Calculated properties

amorphous In58Sn26W16 oxide
functional: r²SCAN+rVV10
remark: a learned potential made the glass
high-frequency dielectric constant ε<sub>∞</sub>: 4.34
ε<sub>s</sub>: 16.9

amorphous B–C–N (55 at.% B, 33 at.% C and 12 at.% N, 3.109 g/cm3)
functional: r²SCAN+rVV10
remark: a learned potential made the glass; the glass is under strong stress
high-frequency dielectric constant ε<sub>∞</sub>: 12.4
ε<sub>s</sub>: 18.1

amorphous As–S (26 at.% As and 74 at.% S)
functional: r²SCAN+rVV10
remark: a learned potential made the glass
high-frequency dielectric constant ε<sub>∞</sub>: 5.86
ε<sub>s</sub>: 7.98

amorphous Si<sub>0.71</sub>Ca<sub>0.29</sub>O<sub>x</sub>
functional: r²SCAN+rVV10
remark: a learned potential made the glass
high-frequency dielectric constant ε<sub>∞</sub>: 2.46
ε<sub>s</sub>: 6.52

amorphous Si<sub>0.71</sub>Zr<sub>0.23</sub>P<sub>0.06</sub>O<sub>x</sub>
functional: r²SCAN+rVV10
remark: a learned potential made the glass; the cells have voids
high-frequency dielectric constant ε<sub>∞</sub>: 2.58
ε<sub>s</sub>: 6.43

amorphous Zr50Nb30La20 oxide
functional: r²SCAN+rVV10
remark: a learned potential made the glass
high-frequency dielectric constant ε<sub>∞</sub>: 4.72
ε<sub>s</sub>: 25.0

amorphous Si–Sb–Te (25 at.% Si, 7 at.% Sb and 68 at.% Te)
functional: r²SCAN+rVV10
remark: a learned potential made the glass
high-frequency dielectric constant ε<sub>∞</sub>: 9.97
ε<sub>s</sub>: 14.8

amorphous Si77Al23 oxide
functional: r²SCAN+rVV10
remark: a learned potential made the glass; the cells have voids
high-frequency dielectric constant ε<sub>∞</sub>: 2.21
ε<sub>s</sub>: 4.30

amorphous Al-Hf-O-N (cation ratio Al:Hf = 54:46, N/(N+O) = 0.17)
functional: r²SCAN+rVV10
remark: a learned potential made the glass
high-frequency dielectric constant ε<sub>∞</sub>: 3.97
ε<sub>s</sub>: 14.1

amorphous Ge50Si20Se30
functional: r²SCAN+rVV10
remark: a learned potential made the glass
high-frequency dielectric constant ε<sub>∞</sub>: 14.2
ε<sub>s</sub>: 19.8

amorphous Ge–Se–S (6 at.% Ge, 37 at.% Se and 57 at.% S)
functional: r²SCAN+rVV10
remark: a learned potential made the glass
high-frequency dielectric constant ε<sub>∞</sub>: 5.33
ε<sub>s</sub>: 6.22

amorphous Bi<sub>0.46</sub>Ga<sub>0.4</sub>Te<sub>0.14</sub>O<sub>x</sub>
functional: r²SCAN+rVV10
remark: a learned potential made the glass
high-frequency dielectric constant ε<sub>∞</sub>: 4.42
ε<sub>s</sub>: 19.6

amorphous Si<sub>0.59</sub>Sr<sub>0.33</sub>Ca<sub>0.08</sub>O<sub>x</sub>
functional: r²SCAN+rVV10
remark: a learned potential made the glass
high-frequency dielectric constant ε<sub>∞</sub>: 2.60
ε<sub>s</sub>: 8.41

amorphous In<sub>0.71</sub>Ge<sub>0.29</sub>O<sub>x</sub>
functional: r²SCAN+rVV10
remark: a learned potential made the glass
high-frequency dielectric constant ε<sub>∞</sub>: 4.09
ε<sub>s</sub>: 15.3

amorphous Hf<sub>0.46</sub>Al<sub>0.44</sub>La<sub>0.05</sub>Si<sub>0.05</sub>O<sub>x</sub>
functional: r²SCAN+rVV10
remark: a learned potential made the glass
high-frequency dielectric constant ε<sub>∞</sub>: 3.62
ε<sub>s</sub>: 14.7

amorphous La50Bi39Hf11 oxide
functional: r²SCAN+rVV10
remark: a learned potential made the glass
high-frequency dielectric constant ε<sub>∞</sub>: 4.72
ε<sub>s</sub>: 25.8

amorphous Ge–Si–Se (29 at.% Ge, 32 at.% Si and 39 at.% Se)
functional: r²SCAN+rVV10
remark: a learned potential made the glass
high-frequency dielectric constant ε<sub>∞</sub>: 10.4
ε<sub>s</sub>: 13.8

amorphous As–Se (32 at.% As and 68 at.% Se)
functional: r²SCAN+rVV10
remark: a learned potential made the glass
high-frequency dielectric constant ε<sub>∞</sub>: 8.20
ε<sub>s</sub>: 11.3

amorphous Al45Y24Si19Hf12 oxide
functional: r²SCAN+rVV10
remark: a learned potential made the glass
high-frequency dielectric constant ε<sub>∞</sub>: 3.17
ε<sub>s</sub>: 11.1

amorphous ZrBaO<sub>x</sub> (Zr:Ba = 81:19)
functional: r²SCAN+rVV10
remark: a learned potential made the glass
high-frequency dielectric constant ε<sub>∞</sub>: 4.31
ε<sub>s</sub>: 23.4

amorphous Si62B21Zr17 oxide
functional: r²SCAN+rVV10
remark: a learned potential made the glass
high-frequency dielectric constant ε<sub>∞</sub>: 2.44
ε<sub>s</sub>: 5.26

amorphous TaHfO<sub>x</sub> (Ta:Hf = 89:11)
functional: r²SCAN+rVV10
remark: a learned potential made the glass
high-frequency dielectric constant ε<sub>∞</sub>: 4.22
ε<sub>s</sub>: 18.6

amorphous Al<sub>0.65</sub>Si<sub>0.35</sub>O<sub>x</sub>
functional: r²SCAN+rVV10
remark: a learned potential made the glass
high-frequency dielectric constant ε<sub>∞</sub>: 2.60
ε<sub>s</sub>: 6.86

amorphous Ge25Si8S34Se33
functional: r²SCAN+rVV10
remark: a learned potential made the glass
high-frequency dielectric constant ε<sub>∞</sub>: 5.01
ε<sub>s</sub>: 7.02